First-principles data

| compound | symmetry | method | remark | heat of formation [eV/atom] | measured |
|---|---|---|---|---|---|
| C₄H₄AlI₃N₂ | P1̄ | rVV10 | - | -0.35 | - |
| LiLaTe₂ | R3̄m | MACE-MPA-0+D3(BJ) (machine-learned potential) | - | -1.37 | - |
| Mo₄TaN₄ | I4/m | r²SCAN+SOC | - | -0.50 | - |
| ScNi₆Bi | P4/mmm | AM05 | doubtful: it includes the strain energy of another functional's geometry | -0.10 | - |
| FeCo₃Ni | P2₁/m | MACE-MPA-0 (machine-learned potential) | - | 0.01 | - |
| Hg₂GePbP₄ | I4̄ | PBEsol | - | 0.09 | - |
| KHf₂Cl₆ | P3̄1m | r2SCAN | - | -1.79 | - |
| AgAlGeS4 | P1 | PET-MAD-S 1.6 (machine-learned potential) | - | -0.62 | - |
| LiSn2Cl5 | P1 | r²SCAN-L | doubtful: it includes the strain energy of another functional's geometry | -1.29 | - |
| Mn₅MoSi₂ | P4̄m2 | LDA | doubtful: it includes the strain energy of another functional's geometry | -0.30 | - |
| C₆H₆Cl₂N₂O | P1̄ | LDA | doubtful: it includes the strain energy of another functional's geometry | -0.35 | - |
| Ba₂IrO₄ | P2/m | SCAN+rVV10 | doubtful: it includes the strain energy of another functional's geometry | -1.95 | - |
| Hf₃S₅Se | R3 | r²SCAN+rVV10 | - | -1.83 | - |
| Hf₄RuRh | P4/mmm | SCAN | doubtful: it includes the strain energy of another functional's geometry | -0.64 | - |
| Mg₆S₅Te | C2 | LDA | doubtful: it includes the strain energy of another functional's geometry | -1.31 | - |
| Pd6PTe2 | I4mm | r²SCAN+rVV10+SOC | - | -0.24 | - |
| ScY2Ga2N5 | Imm2 | PET-OMAD-S (machine-learned potential) | - | -1.10 | - |
| TiCoCuZn | F-43m | PBEsol | - | -0.21 | - |
| LaZnGa3 | I-4m2 | LDA | doubtful: it includes the strain energy of another functional's geometry | -0.54 | - |
| VCr₂ | P2₁/m | rMS-RPBEl | doubtful: it includes the strain energy of another functional's geometry | 0.04 | - |
| Ti3Al7 | C2/m | LDA | doubtful: it includes the strain energy of another functional's geometry | -0.43 | - |
| hafnium monosilicide | P6₃/mmc | HSE06 | doubtful: it includes the strain energy of another functional's geometry | -0.19 | HfSi (Pnma): formation enthalpy = -142 kJ/mol (298 K) |
| In₃Al₂As₄Sb | R3m | PBEsol | - | -0.21 | - |
| C₄H₆N₄O₃S₂ | P1̄ | r²SCAN+D3(BJ) | - | -0.34 | - |
| InPtSi | Pnma | MACE-MPA-0 (machine-learned potential) | - | -0.30 | - |
| CrAg3 | I4/mmm | mBEEF | doubtful: it includes the strain energy of another functional's geometry | 0.14 | - |
| YTa₃O₉ | Pnma | MACE-MPA-0+D3(BJ) (machine-learned potential) | - | -3.23 | - |
| Zr₈Zn₂GaPd | P422 | PBEsol | - | -0.33 | - |
| TiAg2Al | P4/mmm | LDA | doubtful: it includes the strain energy of another functional's geometry | -0.05 | - |
| Pd₃Al₇ | Im3̄m | r2SCAN | - | -0.55 | - |
| Zr₂Ru₃PdSi₂Ge | Amm2 | SCAN | doubtful: it includes the strain energy of another functional's geometry | -0.75 | - |
| Zr3NbAl2C2 | P3m1 | r2SCAN | - | -0.73 | - |